DFT (r2SCAN) run on BeCdO2(110) surface [#122] finished: γ_surf = 1.08 J/m^2
DFT (r2SCAN) run on α-manganese(II) molybdate(110) surface finished: γ_surf = 0.26 J/m^2
DFT (r2SCAN) run on AlPd2La2(100) surface [#15] finished: γ_surf = 0.96 J/m^2
r2SCAN+rVV10 run on NbBr2Cl2(112) surface [#71] finished: γ_surf = 0.23 J/m^2